formula	symmetry	case	functional	remark	result
wurtzite-derived WZn3N4	-	W_Zn defect, on the 4b lattice site at 0.25, 0.33, 0.5	r²SCAN with HSE06 band edges	-	(0/-1) acceptor level below the conduction band 0.97 eV; (-1/-2) double acceptor level below the conduction band 0.56 eV
LiNb3O8 (lithium triniobate)	Cmcm	W_Nb defect, 8f (0, 0.13, 0.56)	r²SCAN with HSE06 band edges	further charges may be stable	donor ionization energy (+1/0) 0.60 eV
VBa2N3	Cmce	H_i defect	DD-RSH-CAM	-	donor ionization energy (+1/0) 0.75 eV; acceptor ionization energy (0/-1) 2.25 eV; (0/-1) acceptor level below the conduction band 0.59 eV
cubic double perovskite barium magnesium tungstate	-	V_O defect	r²SCAN with HSE06 band edges	further charges may be stable	donor ionization energy (+1/0) 0.49 eV
Ti3GeO8	C222	Ge_i defect	r²SCAN with HSE06 band edges	further charges may be stable	(+4/+3) transition level below the conduction band 0.48 eV; (+3/+2) triple donor level below the conduction band 0.31 eV
Ti3Pb2O8	C2/m	Nb_Ti defect, Wyckoff position 4h (0, 0.26, 0.5)	DD-RSH-CAM	further charges may be stable	donor ionization energy (+1/0) 0.77 eV
inverse spinel magnesium orthostannate	Imma	vanadium-for-Sn substitution	r²SCAN with HSE06 band edges	-	(0/-1) acceptor level below the conduction band 0.51 eV
Ba2LaNbO6	C2/m	Y on Ba's site	r²SCAN with HSE06 band edges	further charges may be stable	donor ionization energy (+1/0) 0.44 eV
ZnInGaO4 (indium gallium zinc oxide)	R3m	W_Zn defect	r²SCAN with HSE06 band edges	further charges may be stable	(+4/+3) transition level below the conduction band 0.77 eV
2H-BaNiO3	P63/mmc	Ba on Ni's site	r²SCAN with HSE06 band edges	-	(-1/-2) double acceptor level below the conduction band 0.65 eV
Nb2CaO4	Pbcm	V_O defect, 4d position, fractional coordinates 0.49, 0.64, 0.25	r²SCAN with HSE06 band edges	-	(0/-1) acceptor level below the conduction band 0.55 eV; (-1/-2) double acceptor level below the conduction band 0.00 eV
V2O5 (vanadia)	Cc	O_i defect	r²SCAN with HSE06 band edges	further charges may be stable	(+2/0) transition level below the conduction band 1.09 eV
wolframite-type indium vanadate	P2/c	vanadium interstitial	r²SCAN with HSE06 band edges	further charges may be stable	(+5/+4) transition level below the conduction band 1.13 eV; (+4/+3) transition level below the conduction band 1.01 eV; (+3/+2) triple donor level below the conduction band 0.80 eV
monoclinic strontium metaniobate	-	F_O defect, 4e site (0.25, 0.14, 0.37)	r²SCAN with HSE06 band edges	further charges may be stable	donor ionization energy (+1/0) 0.33 eV
K2NiF4-type calcium orthogermanate	I4/mmm	Ca_i defect	r²SCAN with HSE06 band edges	further charges may be stable	(+2/0) transition level below the conduction band 0.10 eV
Ba6Sc2Al4O15	P2/c	Sc on Al's site, site 4g at 0.25 0.25 0.05	r²SCAN with HSE06 band edges	further charges may be stable	(-1/-2) double acceptor level below the conduction band 0.14 eV
BaTaF7	Pa-3	Ti on Ta's site	DD-RSH-CAM	-	(-1/-2) double acceptor level below the conduction band 2.67 eV
α-SnO	P4/nmm	Y on Sn's site next to Y on Sn's site	HSE06 hybrid DFT	-	(+2/0) transition level below the conduction band 0.27 eV
Li6NBr3	Ibca	Br on N's site, site 8a at 0 0 0	r²SCAN with HSE06 band edges	further charges may be stable	donor ionization energy (+1/0) 0.18 eV
K3P6N11	P4132	interstitial K	r²SCAN with HSE06 band edges	-	donor ionization energy (+1/0) 0.30 eV
Bi3SbTe6	R-3m	N on Te's site, site 6c at 0 0 0.21	HSE06 hybrid DFT	-	(0/-1) acceptor level below the conduction band 0.74 eV
α-Si3N4	P31c	interstitial Si	r²SCAN with HSE06 band edges	-	(-2/-4) transition level below the conduction band 0.05 eV
SrZrP2O8	P-1	Zr_Sr defect	HSE06 hybrid DFT	further charges may be stable	donor ionization energy (+1/0) 0.77 eV
Nb2ZrZnO8	P2	Al_Zn defect	r²SCAN with HSE06 band edges	further charges may be stable	donor ionization energy (+1/0) 0.63 eV
W2Ba3O9	R-3c	vanadium-for-W substitution	DD-RSH-CAM	further charges may be stable	(-1/-2) double acceptor level below the conduction band 2.07 eV
TiBa2S4	Pnma	H_i defect	DD-RSH-CAM	-	(0/-1) acceptor level below the conduction band 1.13 eV
TaBiBa2O6	C2/m	F_O defect, on the 8j site with fractional coordinates 0.03, 0.27, 0.31	r²SCAN with HSE06 band edges	The perfect crystal gains by a distortion that a defect or a carrier set off in another calculation, so it is probably unstable at 0 K, and these numbers are for the undistorted form	donor ionization energy (+1/0) 0.79 eV; acceptor ionization energy (0/-1) 2.90 eV; (0/-1) acceptor level below the conduction band 0.64 eV
ordered BeTe0.5Se0.5	I-42d	Be_i defect	r²SCAN with HSE06 band edges	-	(0/-1) acceptor level below the conduction band 0.18 eV
trigonal tellurium	P3121	Br_Te defect	HSE06 hybrid DFT	-	donor ionization energy (+1/0) 0.10 eV; (0/-1) acceptor level below the conduction band 0.03 eV
V3Ba5O12F	P63/m	Pm_Ba defect, Wyckoff 4f, x = 1/3, y = 2/3, z = 0.0	r²SCAN with HSE06 band edges	further charges may be stable; 4f levels left out	donor ionization energy (+1/0) 0.82 eV
TiF4 (titanium tetrafluoride)	Pnma	Nb_Ti defect, on the 4c site with fractional coordinates (0.07, 0.25, 0.14)	r²SCAN+rVV10 with HSE06 band edges	further charges may be stable	donor ionization energy (+1/0) 0.99 eV
zeta-niobia	-	F_O defect, 8f (0.11, 0.45, 0.97)	r²SCAN with HSE06 band edges	further charges may be stable	donor ionization energy (+1/0) 0.41 eV